DFT results

According to LAK on r²SCAN geometries, MgZnO2(Pmc21):Mo_Mg 6.25%, 1.3×10²¹ cm⁻³ (ordered alloy, periodic array of neutral dopants, at the undoped r2SCAN lattice, site symmetry 1, no spin-orbit coupling) (remark: not checked against measurements; another form is close in energy, and other methods may prefer it) has a theoretical mean energy of the second-lowest majority-spin Mo d level in the gap (above the valence band edge) of 2.74 eV, a theoretical bottom of the second-lowest majority-spin Mo d level in the gap (above the valence band edge) of 2.62 eV, a theoretical top of the second-lowest majority-spin Mo d level in the gap (above the valence band edge) of 2.98 eV, a filling of the second-lowest majority-spin Mo d level in the gap of 100 % and a share on Mo of the second-lowest majority-spin Mo d level in the gap of 68 %.